First-principles data

Crystal & Symmetry & Method & Δω = ω(compressed) − ω$_0$ of the highest Raman-active mode at 1% linear compression [cm-1] \\
\hline
hexagonal Sc$_3$Re$_2$Ge$_3$ & P6$_3$/mcm, no. 193 & r2SCAN & 15.1 \\
orthorhombic cobalt monogermanide (CoGe) & Pnma, no. 62 & r2SCAN & 14.5 \\
orthorhombic platinum silicide & Pnma, no. 62 & r2SCAN & 12.0 \\
monoclinic Be$_2$Mn$_2$Al$_3$Ir$_5$Se$_{16}$ & P2/m, no. 10 & r2SCAN & 27.8 \\
tetragonal BeSnSb$_2$ & I$\bar{4}$2d, no. 122 & r²SCAN+rVV10 & 25.4 \\
rhombohedral La$_2$Ge$_2$Te & R$\bar{3}$m, no. 166 & r²SCAN+rVV10 & 15.3 \\
orthorhombic Pt$_3$Ge$_2$ & Pnma, no. 62 & r2SCAN & 12.5 \\
Ir8Pt8BeSi7 & F-43m & r2SCAN & 29.2 \\